hydroxylated m-HfO₂(-111) (2.3 terminal OH/nm², 2.3 bridging OH/nm²), reaction O-H* + Hf(NEtMe)4 → O-Hf(NEtMe)3* + HNEtMe (Hf(NEtMe)4 = tetrakis(ethylmethylamido)hafnium), 1.31 nm² cell / r2SCAN+rVV10 (remark: not checked against measurements) / ΔEr for forming the adsorbed products from the non-interacting reactants: -3.21 eV / ΔE, separated reactants → separated products: -2.68 eV / reaction energy from the separated reactants to the separated products, with the surface annealed: -2.95 eV / desorption energy of the gaseous by-product: 0.52 eV
(101) face of α-cristobalite (SiO₂) bearing 4.9 single silanol groups per square nanometer, reaction O-H* + Hf(MeCp)2Me(OMe) → O-Hf(MeCp)2Me* + MeOH (Hf(MeCp)2Me(OMe) = methoxo(methyl)bis(methylcyclopentadienyl)hafnium), 1.63 nm² cell / r2SCAN+rVV10 (remark: not checked against measurements) / ΔEr for forming the adsorbed products from the non-interacting reactants: -1.53 eV / ΔE, separated reactants → separated products: -0.78 eV / desorption energy of the gaseous by-product: 0.75 eV